Calculated properties

We ran PBEsol on Na$_3$S$_3$SeV (space group R3m, No. 160) (on the lattice of Ag3VS3Se) (remark: without LO-TO splitting) and found that its highest zone-center phonon frequency is 492 cm⁻¹. When ordered AgInSe$_{0.5}$S$_{1.5}$ (space group C2, No. 5) (+1.5% biaxial strain in the (001) plane) is calculated with PBEsol (remark: without LO-TO splitting), the highest zone-center phonon frequency is 301 cm⁻¹. We ran r2SCAN on nickel monoaluminide (NiAl) (space group P6/mmm, No. 191) (remark: without LO-TO splitting) and found that its highest zone-center phonon frequency is 396 cm⁻¹. When Sc$_2$Te (space group P-3m1, No. 164) is calculated with PBEsol (remark: without LO-TO splitting), the highest zone-center phonon frequency is 247 cm⁻¹. When ZrRhNiCu (space group Pmmm) (+3% uniaxial strain along [001]) is calculated with HSE06 (remark: without LO-TO splitting), the highest zone-center phonon frequency is 222 cm⁻¹. When niobium disilicide (NbSi$_2$) (space group Cmcm, No. 63) (+2.4% biaxial strain in the (001) plane) is calculated with MACE-MPA-0 (machine-learned potential) (remark: without LO-TO splitting), the highest zone-center phonon frequency is 333 cm⁻¹. We ran PET-OMAD-S (machine-learned potential) on Pt$_2$YZn (space group I4/mmm, No. 139) (remark: without LO-TO splitting) and found that its highest zone-center phonon frequency is 215 cm⁻¹. We ran PET-MAD-S 1.6 (machine-learned potential) on MgSc3Ag2 (space group P4/mmm) (remark: without LO-TO splitting) and found that its highest zone-center phonon frequency is 262 cm⁻¹. When In2AlGaS4 (space group I-42m) is calculated with r2SCAN (remark: without LO-TO splitting), the highest zone-center phonon frequency is 479 cm⁻¹. When rubidium auride (RbAu) (space group Fm-3m, No. 225) (on the lattice of CsAu) is calculated with optPBE-vdW (remark: without LO-TO splitting), the highest zone-center phonon frequency is 52 cm⁻¹. We ran HSE06 on SnTi$_2$ (space group P6$_3$/mmc, No. 194) (at 4 GPa) (remark: without LO-TO splitting) and found that its highest zone-center phonon frequency is 309 cm⁻¹. When LaNaOSe (space group P4/nmm, No. 129) is calculated with PBEsol (remark: without LO-TO splitting), the highest zone-center phonon frequency is 452 cm⁻¹. We ran PBEsol on KLiMoSe$_4$ (space group I-4, No. 82) (remark: without LO-TO splitting) and found that its highest zone-center phonon frequency is 348 cm⁻¹. We ran PBEsol on Cu$_4$MnSe$_4$ (space group I-42m, No. 121) (at 16 GPa) (remark: without LO-TO splitting) and found that its highest zone-center phonon frequency is 325 cm⁻¹. We ran HSE06 on B2 CoGa (space group Pm-3m, No. 221) (+2% uniaxial strain along [001], other dimensions held) (remark: without LO-TO splitting) and found that its highest zone-center phonon frequency is 231 cm⁻¹. When Ag$_2$CaS$_2$ (space group I4/mmm, No. 139) is calculated with r2SCAN (remark: without LO-TO splitting), the highest zone-center phonon frequency is 280 cm⁻¹. We ran r2SCAN on ordered AgGaSe$_{0.5}$S$_{0.5}$Te (space group C2, No. 5) (+1% biaxial strain in the (001) plane, other dimensions held) (remark: without LO-TO splitting) and found that its highest zone-center phonon frequency is 309 cm⁻¹. When Lu$_3$O$_4$ScSe$_3$ (space group Amm2, No. 38) (on the lattice of Lu3ScS3O4) is calculated with r2SCAN (remark: without LO-TO splitting), the highest zone-center phonon frequency is 578 cm⁻¹. When ordered Mg$_{0.4}$Cd$_{0.6}$S (space group R-3m, No. 166) (-2% biaxial strain in the (10-10) plane) is calculated with r2SCAN (remark: without LO-TO splitting), the highest zone-center phonon frequency is 373 cm⁻¹. We ran SevenNet-l3i5 (machine-learned potential) on ordered In$_{0.4}$Ga$_{0.6}$Sb (space group I-4m2, No. 119) (remark: without LO-TO splitting) and found that its highest zone-center phonon frequency is 176 cm⁻¹. When NiRh$_2$ (space group I4/mmm, No. 139) is calculated with PBEsol (remark: without LO-TO splitting), the highest zone-center phonon frequency is 260 cm⁻¹. We ran PBEsol on ordered AuGaS$_{1.5}$Se$_{0.5}$ (space group C2, No. 5) (on the lattice of Ag2Ga2S3Se) (remark: without LO-TO splitting) and found that its highest zone-center phonon frequency is 340 cm⁻¹. We ran PBEsol on Al$_2$FeIr$_2$PdTi$_2$ (space group P-4m2, No. 115) (-1% biaxial strain in the (001) plane) (remark: without LO-TO splitting) and found that its highest zone-center phonon frequency is 361 cm⁻¹. We ran PBEsol on IrPtSi (space group F-43m, No. 216) (remark: without LO-TO splitting) and found that its highest zone-center phonon frequency is 370 cm⁻¹.